Calculated properties

Task: estimate the HSE06 with spin–orbit coupling result for electrons in the conduction band of Cu2CdGeTe3S (Cm, no. 8).
Answer: (S²σ/τ)_max at room temperature 2.9 ×10¹⁰ W/(m K² s), (S²σ/τ)_max at T = 600 K 10 ×10¹⁰ W/(m K² s) and (S²σ/τ)_max at T = 900 K 19 ×10¹⁰ W/(m K² s)

Task: estimate the HSE06 with spin–orbit coupling result for electrons in the conduction band of ordered Mg0.5Zn0.5Te (I-42d, no. 122).
Answer: 600 K Seebeck coefficient when doped to 1e+18 carriers per cubic centimeter -349 uV/K, 600 K Seebeck coefficient when doped to 1e+19 carriers per cubic centimeter -167 uV/K and 600 K Seebeck coefficient when doped to 1e+20 carriers per cubic centimeter -88 uV/K

Task: estimate the r2SCAN+rVV10 result for MgPTe3 (C2/m) (at 300 K).
Answer: median mean free path Λ of thermal energy carriers 36 nm, median group velocity of heat-carrying phonons 1.9 km/s and median relaxation time of heat-carrying phonons 17 ps

Q: What does r2SCAN meta-GGA give for RaAl4S7 (Pmn2_1, no. 31)?
A: The rms displacement of Ra along the a axis at 298 K is 0.148 Å, the root mean square displacement (RMSD) of Ra along the crystallographic b axis at 298 K is 0.143 Å, the square root of the c-axis mean-square displacement (MSD) of Ra at 298 K is 0.141 Å, the rms displacement of Al along the a axis at 298 K is 0.096 Å, the root mean square displacement (RMSD) of Al along the crystallographic b axis at 298 K is 0.097 Å and the square root of the c-axis mean-square displacement (MSD) of Al at 298 K is 0.099 Å.